First-principles data

## gas-phase reaction Cu(acac)(vtms) → Cu(acac) + SiMe3(vinyl), acac: acetylacetonato, vtms: vinyltrimethylsilane
a collision-limit estimate on ωB97M(2)//PBE0-D3(BJ) results
remark: not checked against measurements
log10 of an upper bound on the high-pressure rate constant in s⁻¹ at 200 °C: -1.2
log10 of an upper bound on the high-pressure rate constant in s⁻¹ at 300 °C: 2.5
log10 of an upper bound on the high-pressure rate constant in s⁻¹ at 400 °C: 5.0

## tetragonal rutile SnO2, H in an interstitial position complexed with a Sn-site vacancy, charge -2, spin 1/2, about C1 symmetry, nucleus: Sn with 6 O at 1.95 to 2.09 Å, 4.74 Å from the atom with the most spin
PBEsol on HSE06 geometries results
spin density integrated over the atom's Voronoi cell: 0.000 electrons

## Ge(001)-(2×1)-H surface, neutral P atom on Ge's site, 1.28 nm² slab cell
r2SCAN+rVV10 results
average length of the bonds to the host lattice formed by phosphorus in the topmost atomic plane: 2.40 Å
bond length averaged over all bonds from a second-atomic-layer P atom to the host lattice: 2.40 Å
mean length of the P atom's bonds to the host (in the third atomic layer (between the dimer rows)): 2.45 Å
mean length of the P atom's bonds to the host (in the third atomic layer (under a dimer row)): 2.38 Å
mean length of the P atom's bonds to the host (in the fourth atomic layer (between the dimer rows)): 2.45 Å
mean length of the P atom's bonds to the host (in the fourth atomic layer (under a dimer row)): 2.40 Å

## Pca21-phase Hf0.5Zr0.5O2 with V on 12.5% and vacancies on 3.12% of the cation sites, the vacancies compensating the dopant charge, zero pressure, single Zr14Hf13V4O64 SQS realization, lowest switching path found with all atoms free to move independently, 32 f.u.
DFT-PBEsol results
remark: not checked against measurements
polarization switching barrier: 31.8 meV per formula unit

## 4H-SiC (No. 186), substitutional Al impurity at the C site, Wyckoff 2b site, 4-fold coordinated by Si, mean neighbour distance 1.88 Å
DD-RSH-CAM results
remark: this charge state isn't settled
distance between Al and its nearest neighbor C in the +5 charge state: 1.97 Å
Al off-site displacement, q = +5: 1.61 Å
distance between Al and its nearest neighbor C in the +4 charge state: 2.00 Å
Al off-site displacement, q = +4: 1.55 Å
distance between Al and its nearest neighbor C in the +3 charge state: 2.06 Å
Al off-site displacement, q = +3: 1.45 Å

## Se-decorated O vacancy near the interface of amorphous SiO2 on amorphous InGaZnO4 (interface model 2), 1.2 Å deep in a-InGaZnO4, measured from interface 1
DFT-HSE06 results
remark: one site in one model; includes a wider rearrangement of the stack; not checked against measurements
E_bind of Se (isolated-atom reference, positive = stable against loss of the atom), same charge +1 with and without the atom: 2.83 eV

## tin-alloyed rutile TiO2 containing 2 Sn in place of Ti per 8 formula units, single SQS, zero stress, space group P1
DFT (LDA) results
remark: not checked against measurements
computed bandgap energy: 1.8 eV

## amorphous In-Ga-Zn-O (In:Ga:Zn = 2:1:1), In atom (neighbours O at 2.02, 2.08, 2.12, 2.13 and 2.15 Å; nearest metal In at 3.12 Å), sample 7, generated by quenching, no defect introduced
LAK ΔSCF on r2SCAN geometries results
remark: not checked against measurements; a learned potential made the glass
In 3d core-level binding energy shift relative to the In average in the defect-free film: -0.14 eV